At the DFT-PBEsol level, the band of the rock of CH3 bonded to N (the higher in wavenumber of 2 such; 3 modes per cell) at the reacting site before the step O-H* + O-Hf(NEtMe)3* → (O)2Hf(NEtMe)2* + HNEtMe (earlier: Hf(NEtMe)4 binds at O-H and loses NEtMe as HNEtMe) on OH-terminated amorphous SiO2 (4.1 OH nm⁻²) (in-plane cell area of 1.5 nm²) (remark: not checked against measurements; one small patch, and a learned potential made the glass; rough, from few k-points) shows a sum of the two in-plane components of the infrared intensity per cell of 190 km/mol.
According to PBE0-D3(BJ)//ωB97X-D3(BJ), dissociative electron ionisation of an isolated ReH molecule (products: Re, H⁺, 2 e⁻) (remark: not checked against measurements) has a thermodynamic threshold energy at 0 K of 15.81 eV.